First-principles data

CuF12FePt2 (space group P-1) was studied in PET-OMat-S (machine-learned potential), where its lowest optical phonon frequency at Γ (imaginary shown as negative) equals 71.33 cm⁻¹.
Within DFT-PBEsol, GeSi (space group P2_1/m) (+2% biaxial strain in the (001) plane, other dimensions held) is found to have a lowest optical phonon frequency at Γ (imaginary shown as negative) of 81.59 cm⁻¹.
Within PET-OMat-S (machine-learned potential), AlBiLa2O6 (space group P4/mmm) is found to have a lowest optical phonon frequency at Γ (imaginary shown as negative) of -248.9 cm⁻¹.
Within RPBE, AlScO3 (space group C2/m) is found to have a lowest optical phonon frequency at Γ (imaginary shown as negative) of 113.5 cm⁻¹.
PtS2 (space group P-3m1) was studied in rVV10, where its lowest optical phonon frequency at Γ (imaginary shown as negative) equals 273.1 cm⁻¹.
Within MACE-MPA-0 (machine-learned potential), Ru3Co5Si8 (space group Cm) is found to have a lowest optical phonon frequency at Γ (imaginary shown as negative) of 103.7 cm⁻¹.
zinc-blende GaP (+2% biaxial strain in the (110) plane, other dimensions held) was studied in DFT-PBEsol, where its lowest optical phonon frequency at Γ (imaginary shown as negative) equals 334.4 cm⁻¹.
Within DFT-PBEsol, Hf3O8Zr (space group P-4m2) is found to have a lowest optical phonon frequency at Γ (imaginary shown as negative) of 38.82 cm⁻¹, a mean clamped-ion dielectric constant of 5.249, a static refractive index n(0) averaged over directions of 2.291 and a birefringence Δn (ne − no) of -0.110.
Within DFT-PBEsol, GePt (space group P6_3mc) is found to have a lowest optical phonon frequency at Γ (imaginary shown as negative) of 42.52 cm⁻¹.
Within PET-OMat-S (machine-learned potential), AgMg2Pd (space group P4/mmm) (+1.2% biaxial strain in the (110) plane) is found to have a lowest optical phonon frequency at Γ (imaginary shown as negative) of 86.14 cm⁻¹.
Within SevenNet-0 (machine-learned potential), K2Au2I3F3 (space group Fmm2) is found to have a lowest optical phonon frequency at Γ (imaginary shown as negative) of -34.94 cm⁻¹.
Within PBE+D4, Cd2STe (space group P3m1) (+1.5% biaxial strain in the (0001) plane) is found to have a lowest optical phonon frequency at Γ (imaginary shown as negative) of 31.15 cm⁻¹.
Within GFN1-xTB (tight binding), famatinite AlAs4Ga3 (+3% uniaxial strain along [100], other dimensions held) is found to have a lowest optical phonon frequency at Γ (imaginary shown as negative) of 63.10 cm⁻¹.
WZ AsIn was studied in PET-MAD-S 1.6 (machine-learned potential), where its lowest optical phonon frequency at Γ (imaginary shown as negative) equals 49.10 cm⁻¹.
HfSn2SiO8 (space group Cmmm) (-1.5% biaxial strain in the (001) plane) was studied in DFT-PBEsol, where its lowest optical phonon frequency at Γ (imaginary shown as negative) equals -26.59 cm⁻¹, its mean clamped-ion dielectric constant equals 4.372 and its static refractive index n(0) averaged over directions equals 2.091.
Ag2AlCu (space group Pmm2) was studied in PET-MAD-S 1.6 (machine-learned potential), where its lowest optical phonon frequency at Γ (imaginary shown as negative) equals 82.29 cm⁻¹.
Al6As3N2Sb (space group P3m1) was studied in PET-MAD-S 1.6 (machine-learned potential), where its lowest optical phonon frequency at Γ (imaginary shown as negative) equals 44.77 cm⁻¹.
Within DFT-PBEsol, AlAsIn2P2 (space group Cm) is found to have a lowest optical phonon frequency at Γ (imaginary shown as negative) of 59.22 cm⁻¹.
CS2Ti2 (space group I4/mmm) was studied in PBE+D3(BJ), where its lowest optical phonon frequency at Γ (imaginary shown as negative) equals 145.5 cm⁻¹.
Within DFT-PBE, Ge4S3Se (space group Cmmm) is found to have a lowest optical phonon frequency at Γ (imaginary shown as negative) of -125.9 cm⁻¹.
Within MACE-MPA-0 (machine-learned potential), Ga3N4Y (space group Cmmm) (on the lattice of YSc3N4) is found to have a lowest optical phonon frequency at Γ (imaginary shown as negative) of -214.2 cm⁻¹.
Cr3Ga2V3 (space group Pmm2) was studied in PET-OMat-S (machine-learned potential), where its lowest optical phonon frequency at Γ (imaginary shown as negative) equals 113.3 cm⁻¹.
SnSiO4 (space group Cmmm) (on the lattice of TiSiO4) was studied in BLYP, where its lowest optical phonon frequency at Γ (imaginary shown as negative) equals -65.93 cm⁻¹.
Within DFT-PBEsol, rock-salt MgO (+1% uniaxial strain along [111]) is found to have a lowest optical phonon frequency at Γ (imaginary shown as negative) of 385.9 cm⁻¹, a mean clamped-ion dielectric constant of 3.174, a static refractive index n(0) averaged over directions of 1.782 and a birefringence Δn (ne − no) of 0.005. Measurements on unstrained MgO (Fm-3m) find an electronic permittivity of 3.01 (295 K, from oscillator fit to reflectance, infrared reflectance). Measurements on unstrained MgO (periclase, Fm-3m) find a refractive index of 1.74 (visible light).